{"compound": "protonolysis reaction IrCl(CO)3(g) + HI(g) → IrI(CO)3(g) + HCl(g)", "method": "ωB97X-D3(BJ)", "Δ_rS(298 K, 1 bar) [J/(mol K)]": -5.2, "reaction zero-point energy change ΔE_ZPE [kJ/mol]": 2.2}
{"compound": "the reaction cyclo[CH(SiI2)CHCHCHCH]* → cyclo[CH(SiI)CHCHCHCH]* + I* on Mo/Si-terminated tetragonal MoSi2(110)", "method": "harmonic transition-state theory on rev-vdW-DF2", "remark": "this method missed its lab check on barriers; the saddle has no imaginary mode on a rigid slab", "log10 of the rate constant of the forward reaction in s⁻¹ at 200 °C": 7.2, "log10 of the rate constant of the forward reaction in s⁻¹ at 300 °C": 8.1, "log10 of the rate constant of the forward reaction in s⁻¹ at 400 °C": 8.7, "log10 of the site-normalized backward rate constant in s⁻¹ at unit coverages, 300 °C": 6.0}
{"compound": "isolated Cr adatom on the bare MgO(100) surface", "method": "transition-state theory on rev-vdW-DF2 with r2SCAN+rVV10's prefactor", "remark": "the same calculation in r2SCAN+rVV10 missed its lab check on barriers", "per-path rate constant for hopping in the lowest-barrier direction at 25 °C [s⁻¹]": 5.3e+08, "per-path rate constant for hopping in the lowest-barrier direction at 100 °C [s⁻¹]": 2.6e+09, "per-path rate constant for hopping in the lowest-barrier direction at 250 °C [s⁻¹]": 1.6e+10, "per-path rate constant for hopping in the lowest-barrier direction at 400 °C [s⁻¹]": 4.3e+10}
{"compound": "Ti(0001) with 3.4 I per nm² on its terrace", "system": "etch step *TiI + *I → TiI2(g) (the Ti is an adatom, and takes I from the terrace), 1.19 nm² cell", "method": "RPBE//r2SCAN+rVV10", "remark": "not checked against measurements; its electronic state is in doubt; r2SCAN+rVV10's magnetism here may be an artefact; the saddle may be that of another motion", "activation energy [eV]": -0.02}
{"compound": "amorphous Si2N2O with surface concentrations [NH2] = 1.7 nm⁻², [OH] = 3.4 nm⁻² and [NH] = 3.4 nm⁻²", "system": "etch step (*NH)2(*O)SiF + HCl(g) → (*NH)2SiClF + *OH (HCl breaking the Si-O back bond), at the Si initially coordinated to one F (1.59 Å), one O (1.64 Å) and two N (1.69, 1.71 Å), cleavage of its 1.64 Å bond, 1.18 nm² surface cell", "method": "r2SCAN+rVV10", "remark": "this method missed its lab check on barriers; a higher saddle may lie on the way; its edge-sharing tetrahedra may be unusually reactive; one patch of a glass that a learned potential made; one site of one small amorphous model; the surface is metastable, as it has a lower form", "TS energy relative to isolated reactants [eV]": 0.97, "backward barrier [eV]": 1.16}
{"compound": "ZnTe (zinc telluride)", "space_group": "F-43m", "system": "cleavage along the (100) plane, cleaved between atomic layers 1.53 Å apart, one surface Zn-terminated and the other Te-terminated", "method": "DFT-r2SCAN", "remark": "not checked against measurements; may depend on the slab's thickness", "unrelaxed work of separation (both surfaces combined) [J m⁻²]": 2.75, "unrelaxed cleavage energy per broken bond [eV]": 1.60}
{"compound": "polar Pca2_1 ZrO2(001) slab between the (110) faces of two molybdenum electrodes shorted together", "system": "8 cation planes thick, bcc Mo strained to fit the film, abrupt single-domain model, polarization counted from cubic fluorite, with 1/2 F added for each outermost cation at its top interface, polarized toward the top interface", "method": "r2SCAN+rVV10", "remark": "not checked against measurements; includes any change in the interface's reconstruction", "energy change from the stoichiometric interface (relative to F2 at 0 K, uncorrected) [eV per F added]": -4.44}
{"compound": "SiH3 adsorbed on Co/Si-terminated CoSi(100) precovered with 6.8 CH3 per nm²", "system": "1.17 nm² cell", "method": "optB88-vdW//rev-vdW-DF2", "remark": "the same calculation in rev-vdW-DF2 missed its lab check on clean surfaces", "E_form using SiH4 gas and H2 gas as references [eV]": -0.50, "ΔΔE_ads vs. clean surface (positive = weaker binding) [eV]": 0.53}
{"compound": "Al/Al(111), single adatom at a B-type step with alternating Al and Ge edge atoms", "method": "transition-state theory on PBEsol with r2SCAN+rVV10's prefactor", "remark": "the same calculation in r2SCAN+rVV10 missed its lab check on barriers; the adatom is metastable, as it's lower once it enters or rearranges the surface; the added element's arrangement is assumed; only a scale, as the barrier is under 3 kT", "terrace hopping rate per path at 25 °C [s⁻¹]": 1e+12, "terrace hopping rate per path at 100 °C [s⁻¹]": 1.4e+12, "terrace hopping rate per path at 250 °C [s⁻¹]": 1.9e+12, "terrace hopping rate per path at 400 °C [s⁻¹]": 2.2e+12}
{"compound": "3C-gallium phosphide", "system": "Zr-on-Ga substitution (Zr_Ga), lowest-energy configuration for each charge state", "method": "DD-r2SCAN", "remark": "not checked against measurements", "relaxation volume at charge +1, Fermi level at the top of the valence band [Å^3]": 14.1, "relaxation volume ΔV_rel of the +1 charge state, Fermi energy at the conduction band edge [Å^3]": 11.2, "formation energy shift per percent of tensile biaxial (001) strain, q = +1, at E_F = E_V [meV/%]": -91, "linear coefficient of E_f(ε) for uniaxial stress in the [110] direction, ε > 0 in tension, charge state +1, ε_F at the VBM [meV/%]": -45}
{"compound": "otherwise H-passivated Ge(001)-2×1 surface", "system": "reaction GeCl4(g) → GeCl3* + Cl* (dissociative adsorption) at the two atoms of one dimer (bare Ge and bare Ge), slab model with a 2.56 nm² lateral cell", "method": "transition-state theory on RPBE//r2SCAN+rVV10", "remark": "r2SCAN+rVV10 missed its lab check on barriers", "base-10 logarithm of the per-site rate (s⁻¹, per free site) of barrier crossing from the gas at 1 Torr and 300 °C": -3.2, "base-10 logarithm of the per-site rate (s⁻¹, per free site) of barrier crossing from the gas at 1 Torr and 400 °C": -2.5, "base-10 logarithm of the per-site rate (s⁻¹, per free site) of barrier crossing from the gas at 1 Torr and 500 °C": -1.9}
{"compound": "substitutional Al on the Se site in freestanding 1T-PtSe2 monolayer", "method": "rev-vdW-DF2", "remark": "depends on the cell's size; a lower bound, as the guest's own compounds aren't counted; not checked against measurements", "neutral dopant formation energy in Pt-rich conditions with fcc Al as the dopant reference [eV]": 0.34, "neutral dopant formation energy in Se-rich conditions with fcc Al as the dopant reference [eV]": 0.78}